crystal & space group & case & functional & remark & result \\
\hline
α-quartz SiO2 & P3221 & Pd on Si's site, net spin 2 μB at charge 0 and 1 μB at charge -1, in a metastable form at charge -1 & DD-r2SCAN & the spin is unsure; a lower state was found; such values missed their lab check & full width at half maximum of the emission band at 0 K for electron capture at charge 0 0.58 eV; full width at half maximum of the emission band at 0 K for hole capture at charge -1 0.58 eV \\
gaseous ZrCl2(NH2) & - & name: amidodichlorozirconium & CCSD(T)//ωB97X-D3(BJ) & not checked against measurements & IE_v 7.29 eV; adiabatic ionisation energy 7.17 eV; vertical EA 0.88 eV; EA_adiab 1.02 eV; vertical electron detachment energy of the anion 1.24 eV \\
one Sn atom on defect-free freestanding single-layer 1T-HfS$_{2}$ & - & where the atom settles on the sheet & r2SCAN+rVV10 & - & Bader effective charge of Sn, positive for electron loss 1.11 e; r$_{min}$(Sn–S) 2.60 angstrom; r$_{min}$(Sn–Hf) 3.40 angstrom \\
ZnInGaO$_{4}$ (IGZO) & R3m & As dopant on an In site, ordered approximant, zero net defect charge & HSE06 & - & 6th shortest As–O interatomic distance 2.56 angstrom; As–O stretching force constant for the 6th nearest O atom -1.0 eV/Å² \\
gas-phase dipolar dissociation e⁻ + MnF → Mn⁺ + F⁻ + e⁻ & - & - & ωB97M-V//ωB97X-D3(BJ) & not checked against measurements & thermochemical threshold E$_{th}$(0 K) 8.63 eV \\
a free-standing (-101) film of 4 cation layers cut from monoclinic (P21/c) Hf0.5Zr0.5O2 & - & Hf and Zr in alternate planes, bare & HSE06 on r2SCAN+rVV10 geometries & not checked against measurements; the film left that phase as it relaxed, and what it became depends on the search & surface excess energy per unit area relative to the parent crystal, averaged over both sides 1.317 J m-2; relative energy with the bulk monoclinic (P21/c) phase set to zero 719.9 meV per cation; magnitude of the vacuum-level offset between the two faces 0.00 eV \\
amorphous In-Zn-O with In:Zn = 1:2 & - & O atom (neighbours Zn at 1.95 Å (which has 4 O), Zn at 2.12 Å (5 O), In at 2.16 Å (5 O), In at 2.17 Å (5 O); 3.87 Å from the defect) at interstitial H (charge -1; as H on metal; nearest metals Zn at 1.6 Å, In at 2.0 Å, Zn at 2.3 Å, Zn at 2.8 Å and In at 3.3 Å) & HSE06 on r2SCAN geometries & such values missed their lab check; a learned potential made the glass; usually not the lowest form at this charge & ¹⁷O quadrupole coupling C_Q (eQV_zz/h) 1.97 MHz; electric field gradient asymmetry parameter 0.34 \\
the reaction CHCHCC* → C2H2* + C2* on Mo(321) & - & - & rev-vdW-DF2 & this method missed its lab check & activation barrier relative to the adsorbed reactant 0.76 eV \\
amorphous Si3N4 with 4.3 NH2 and 4.3 NH per nm² & - & reaction Mo(CO)6 → MoC6O6(NH2)* (in which the surface's Si-N bond parts, with what it took from the surface in brackets) at a full inhibitor layer of hexafluoroacetylacetone (enol) (bound by Hhfac + NH2* → C5HO2F6* + NH3; 1.7 per nm²), less one molecule per cell,, 1.16 nm² cell, gas at 10 Pa & transition-state theory on optB88-vdW//r2SCAN+rVV10 & not checked against measurements; its edge-sharing tetrahedra may be unusually reactive; one patch of a glass that a learned potential made; the slab has a lower form; with estimated vibrations & log10 of the rate constant from the adsorbed state in s⁻¹ at 250 °C -3.3 \\
dissociative electron capture by Si(NSi$_{2}$H$_{6}$) in the gas phase to form Si⁻ and NSi$_{2}$H$_{6}$ & - & - & ωB97M-V//ωB97X-D3(BJ) & not checked against measurements & thermochemical threshold E$_{th}$(0 K) 3.25 eV \\
surface reaction CH$_{3}$CH(CH$_{3}$)OH_ads → CH$_{3}$CH(CH$_{3}$)O_ads + H_ads on single-crystal Cu(111) & - & - & harmonic transition-state theory on rev-vdW-DF2 & this method missed its lab check on barriers & log10 k$_{f}$(200 °C) in s⁻¹ 3.1; log10 k$_{f}$(300 °C) in s⁻¹ 4.8; log10 k$_{f}$(400 °C) in s⁻¹ 6.0; log10 of the reverse rate constant in s⁻¹ at 300 °C, per site at unit coverages 3.6; log10 of the reactive sticking probability at 300 °C -7.0 \\
reaction cyclo[C(CH3)CH2CH2CHCH]* → MeCpH* + H* on Pt(111) & - & MeCpH: 1-methylcyclopentadiene & RPBE//rev-vdW-DF2 & - & activation barrier relative to the adsorbed reactant 0.86 eV \\
Si-Si bond cleavage in SiH(SiH$_{3}$)$_{2}$-SiH$_{3}$ (a cluster model of silicon) by NH$_{2}$O⁻ in aqueous solution & - & explicit solvation by 3 further H2O, 1 mol dm⁻³ etchant, associative mechanism as an alternative to the lowest route found & PBE0-D3(BJ)/SMD//B3LYP-D4 & this method missed its lab check & Gibbs free energy barrier at 25 °C (largest rise from the reactants or any preceding minimum) 88.2 kJ mol⁻¹ \\
Si$_{0.5}$Ge$_{0.5}$(100)-p(2×2) (clean, asymmetric-dimer model) & - & reacted SiMe3Cl (split into C3H9Si (on Ge) and Cl (on Si)), adsorbed at an areal density of 0.82/nm² & r2SCAN on r2SCAN+rVV10 geometries & one random arrangement of the alloy; other products may be lower & vacuum-level shift upon adsorption (vs. the adsorbate-free surface) -0.33 eV \\
Al–Sc co-doped polar o-phase ZrO$_{2}$ (Pca2_1) with Al on 6.25% and Sc on 6.25% of cation sites, compensated by vacancies on 3.12% of O sites & - & fully relaxed Zr$_{28}$Al$_{2}$Sc$_{2}$O$_{62}$ supercell, one special quasi-random structure & r2SCAN & not checked against measurements; the polar phase is strongly distorted; a more distorted form of the stress-free polar phase is lower & ε$_{∞}$ (mean) 4.84 \\
gaseous TaOI2 & - & name: diiodooxotantalum & B2GP-PLYP-D3(BJ)//ωB97X-D3(BJ) & not checked against measurements; a ground state's spin is unsure & EA_adiab 1.86 eV \\
hexagonal La2O3 & P-3m1 & Mn on La's site, net spin 3 μB at charge +1 and 4 μB at charge 0, in a metastable form at charge +1 & DD-r2SCAN & one charge is never the lowest (negative U); may be a broken-symmetry spin state & configuration-coordinate difference ΔQ between the q = +1 and q = 0 equilibrium geometries 3.62 amu^½ Å; maximum displacement of any atom between the q = +1 and q = 0 geometries 0.19 angstrom \\
Si at the (10$\bar{1}$1)[1$\bar{2}$10] symmetric tilt boundary in hexagonal close-packed Ru & - & taking the place of ruthenium atoms, 7.6 solute atoms per square nanometre & LAK + Landauer transport & the same calculation in r2SCAN missed its lab check on pure metals' clean boundaries; may not be converged & segregation-induced change in GB specific resistance 0.307 fΩ m²; RA product 0.594 fΩ m²; electron reflection coefficient R (mean) 49.2 %; Landauer conductance per unit area 0.8270 ×10¹⁵ S/m² \\
SnO$_{2}$ (tin(IV) oxide) & P4$_{2}$/mnm & shear displacement by [100] across the (001) plane, interplanar spacing 1.60 Å at the slip plane & r2SCAN & not checked against measurements & unstable SFE with both in-plane and out-of-plane relaxation 4309 mJ/m²; normalised shear displacement at the peak of the γ-line, relaxed laterally and along the normal 0.5 \\
C (carbon) & Fd$\bar{3}$m & Ru at an interstitial site & r2SCAN & - & Q$_{Bader}$(Ru), q = +2 0.83 e; Q$_{Bader}$(Ru), q = +1 0.82 e; Q$_{Bader}$(Ru), q = -1 0.71 e \\
wurtzite ZnO & P63mc & Cu on Zn's site next to N on O's site, charge +2, spin 1, about Cs symmetry, nucleus: Cu with 2 O at 1.85 Å and 1 N at 1.87 Å, part of the defect, 1.87 Å from the atom with the most spin & r2SCAN on HSE06 geometries & transition-metal guests' couplings missed their lab check; the orbital term is left out, and may be large & anisotropic part (A∥ − A$_{iso}$)/2 of the ⁶³Cu hyperfine interaction -93.7 MHz \\
ionic dissociation of C$_{6}$H$_{5}$NO$_{2}$ in liquid H2O yielding C$_{6}$H$_{4}$NO$_{2}$⁻ + H⁺ & - & ligand, in any protonation state: picolinate & LC-ωPBE-D3(BJ)/SMD//B3LYP-D4 with no outer waters and a literature proton hydration energy & the same calculation in ωB97M-V/SMD missed its lab check; the method's mean absolute error on like measurements is 3.8 log units & pKa value at 25 °C 9.3 \\
gas-phase dissociative ionization e⁻ + GaBr3(SMe2) → GaBr3 + Me2S⁺ + 2 e⁻ & - & - & r2SCAN-D4//ωB97X-D3(BJ) & not checked against measurements & thermochemical threshold E$_{th}$(0 K) 9.52 eV \\
Si$_{2}$N$_{2}$O (disilicon dinitride oxide) & Cmc2$_{1}$ & Si vacancy defect, charge +1, spin 1/2, about C1 symmetry, nucleus: Si with 1 O at 1.62 Å and 3 N at 1.71 to 1.74 Å, 3.49 Å from the atom with the most spin & DD-PBE0 on HSE06 geometries & the state is in doubt; the isotropic part lacks core polarization & isotropic hyperfine interaction with the ²⁹Si nucleus 6.74 MHz; anisotropic HF interaction constant b for ²⁹Si (defined by A∥ = a + 2b) -0.31 MHz \\
GaSb (gallium(III) antimonide) & F$\bar{4}$3m & substitutional B solute on the Ga site at a coherent (111) twin boundary, rotation twin, q = 0 & r2SCAN & not checked against measurements & ΔE$_{seg}$ (site adjacent to the fault plane, nearest position, negative = segregation favored) 0.037 eV; ΔE$_{seg}$ (most favorable site near the fault, negative = segregation favored) -0.009 eV; Δγ per 1% of sites (dilute random solution estimate) -0.1 mJ/m² \\
α-AlF$_{3}$(01$\bar{1}$2), five-coordinated site & - & ligand transfer F* + SiCl2(CH3)2 → Cl* + SiFCl(CH3)2, which hands Cl to a top Al atom (originally bonded to 5 F), A = 1.92 nm² per surface cell & ωB97M-V//r2SCAN+rVV10 & r2SCAN+rVV10 missed its lab check on barriers; the ligand ends on another atom & max_(i<j) (E$_{j}$ − E$_{i}$) along the reaction path, including desorption 1.07 eV \\
ZrN & Fm-3m & Na on Zr's site, rich limits set by the pure elements or spontaneous vacancies, ignoring other compounds & optB86b-vdW on r2SCAN geometries & not checked against measurements & heat of solution of bulk sodium at the Zr-rich limit 1.91 eV; heat of solution of bulk sodium at the N-rich limit -0.91 eV \\
intralayer Pt interstitial in free-standing monolayer 2H-MoS$_{2}$ & - & - & HSE06 & the same atoms are lower as another defect; such values missed their lab check & (+/0) level relative to the valence band maximum 0.93 eV; (+/0) level's depth below the conduction band minimum 1.29 eV; (+1/0) transition level referenced to vacuum -5.45 eV; (0/-) level relative to the valence band maximum 2.02 eV; (0/-) level's depth below the conduction band minimum 0.20 eV; (0/-1) transition level referenced to vacuum -4.35 eV \\
diamond cubic Si & Fd-3m & Ga on Si's site next to Pt on Si's site, net spin 1 μB at charge 0 and 0 μB at charge -1 & DD-r2SCAN & the spin is unsure & configuration-coordinate difference ΔQ between the q = 0 and q = -1 equilibrium geometries 2.85 amu^½ Å; maximum displacement of any atom between the q = 0 and q = -1 geometries 0.15 angstrom \\
gaseous MoCp(CO)2 & - & name: dicarbonyl(cyclopentadienyl)molybdenum & ωB97M-V//ωB97X-D3(BJ) & spin-contaminated & IE_v 7.07 eV \\
MoSi2 & I4/mmm & free-standing 0.91 nm thick (110) film, 4 atomic layers, 300 K, current along [1-10] & PBEsol + non-self-consistent spin-orbit coupling on rescaled r2SCAN geometries & not checked against measurements & ballistic conductance per unit width for a Fermi level shift of -0.2 eV 5.70 G₀/nm; ballistic conductance per unit width for a Fermi level shift of -0.1 eV 5.54 G₀/nm; ballistic conductance per unit width for a Fermi level shift of +0.1 eV 5.68 G₀/nm; ballistic conductance per unit width for a Fermi level shift of +0.2 eV 6.80 G₀/nm \\
reaction Ta(Cp)* → Ta(cyclo[CCHCHCHCH])* + H* on Al-terminated Al3Ta(110) & - & - & rev-vdW-DF2 & this method missed its lab check & activation barrier relative to the adsorbed reactant 1.74 eV \\